## phosphorus-doped 3C-SiC (F-43m) with [P_C] = 7.6×10²⁰ cm⁻³ (1.56% of that sublattice), periodic array of neutral dopants, at the undoped r2SCAN lattice
r2SCAN results
remark: not checked against measurements
shift of the Fermi level relative to the conduction band edge due to spin-orbit coupling (rigid-band undoped host, same electron count): 0.000 eV

## chlorine-doped SnO₂ (P42/mnm) with [Cl_O] = 5.7×10²⁰ cm⁻³ (1.04% of that sublattice), periodic array of neutral dopants, at the undoped r2SCAN lattice, site symmetry mm2
r2SCAN results
remark: not checked against measurements; another form is close in energy, and other methods may prefer it
shift of the Fermi level relative to the conduction band edge due to spin-orbit coupling (rigid-band undoped host, same electron count): -0.001 eV

## As-site-doped GaAs (F-43m) with 6.9×10²⁰ C atoms per cm³ (3.12% of that sublattice), periodic array of neutral dopants, at the undoped r2SCAN lattice
r2SCAN results
remark: not checked against measurements
SOC-induced change in E_VBM − EF (undoped host, rigid-band approximation, same hole concentration): 0.097 eV

## 4H-SiC (P63mc) with Ga on 1.56% of the Si sites (7.6×10²⁰ cm⁻³), periodic array of neutral dopants, site beside 4 C (hexagonal), at the undoped r2SCAN lattice, site symmetry 3m
r2SCAN results
remark: not checked against measurements; another form is close in energy, and other methods may prefer it
SOC-induced change in E_VBM − EF (undoped host, rigid-band approximation, same hole concentration): 0.004 eV

## 3C-SiC crystal (F-43m) with 1.8×10²¹ bismuth atoms per cubic centimeter incorporated on 3.7% of its silicon sites, periodic array of neutral dopants, at the undoped r2SCAN lattice
r2SCAN results
remark: not checked against measurements
shift of the Fermi level relative to the conduction band edge due to spin-orbit coupling (rigid-band undoped host, same electron count): 0.000 eV

## β-Ga₂O₃ (C2/m) containing Hf_Ga defects at 9.5×10²⁰ cm⁻³ (2.5% of all Ga sites), periodic array of neutral dopants, site beside 6 O, at the undoped r2SCAN lattice
r2SCAN results
remark: not checked against measurements
shift of the Fermi level relative to the conduction band edge due to spin-orbit coupling (rigid-band undoped host, same electron count): 0.000 eV

## Si3Ge (P-4m2) with Al on 4.17% of the Si sites (1.5×10²¹ cm⁻³), ordered alloy, periodic array of neutral dopants, site beside 2 Si and 2 Ge, at the undoped r2SCAN lattice, site symmetry mm2
r2SCAN results
remark: not checked against measurements; another form is close in energy, and other methods may prefer it
SOC-induced change in E_VBM − EF (undoped host, rigid-band approximation, same hole concentration): 0.037 eV

## 3C-SiC crystal (F-43m) with 1.5×10²¹ boron atoms per cubic centimeter incorporated on 3.12% of its silicon sites, periodic array of neutral dopants, at the undoped r2SCAN lattice
r2SCAN results
remark: not checked against measurements
SOC-induced change in E_VBM − EF (undoped host, rigid-band approximation, same hole concentration): 0.005 eV

## Tl-substituted SiGe (F-43m, Ge-site dopant fraction 6.25%, dopant concentration 1.5×10²¹ cm⁻³), ordered alloy, periodic array of neutral dopants, at the undoped r2SCAN lattice
r2SCAN results
remark: not checked against measurements
SOC-induced change in E_VBM − EF (undoped host, rigid-band approximation, same hole concentration): 0.056 eV

## Ge-substituted InAs (F-43m, In-site dopant fraction 6.25%, dopant concentration 1.1×10²¹ cm⁻³), periodic array of neutral dopants, at the undoped r2SCAN+rVV10 lattice
r2SCAN results
remark: not checked against measurements
shift of the Fermi level relative to the conduction band edge due to spin-orbit coupling (rigid-band undoped host, same electron count): -0.004 eV

## 2H-WS2 (P63/mmc) with As on 6.25% of the S sites (2.3×10²¹ cm⁻³), bulk layered crystal, periodic array of neutral dopants, at the undoped r2SCAN+rVV10 lattice
r²SCAN on r²SCAN+rVV10 geometries results
remark: not checked against measurements
SOC-induced change in E_VBM − EF (undoped host, rigid-band approximation, same hole concentration): -0.058 eV

## 2H-MoS₂ (P63/mmc) with a substitutional P_S density of 7.7×10²⁰ cm⁻³ (2.08% of the S sublattice), bulk layered crystal, periodic array of neutral dopants, at the undoped r2SCAN+rVV10 lattice
r²SCAN on r²SCAN+rVV10 geometries results
remark: not checked against measurements
SOC-induced change in E_VBM − EF (undoped host, rigid-band approximation, same hole concentration): 0.000 eV